r2SCAN with HSE06 band edges predicts that interstitial Li in SbP5O14 (space group Pnma) (in the growth that favours it most) (remark: further charges may be stable) has a ΔH_f (E_F = E_VBM + E_g/2) of 0.43 eV.
r2SCAN+rVV10 gives the C6H8Cl2O4Pb2 (010) surface (space group #14) (top layer Cl, then Pb) an outward relaxation of surface Cl atoms relative to the slab center of 0.04 Å.
HSE06 gives the (10-10) surface of Ba3CaBi2O9 (space group P-3m1) (ending in half a plane of O over BaBiO, 2 O and BaCaO, from the bulk band edges) an E_vac − E_VBM of 6.09 eV.
r2SCAN with HSE06 band edges gives the point defect v_{O} in Sr5V3O12F (space group #176) (Wyckoff position 6h (0.53, 0.13, 0.25)) (remark: further charges may be stable) a (+1/+2) charge transition level above the VBM of 3.59 eV, a (+1/+2) charge transition level below the CBM of 2.07 eV, a (0/+1) charge transition level above the VBM of 4.02 eV and a (0/+1) charge transition level below the CBM of 1.64 eV.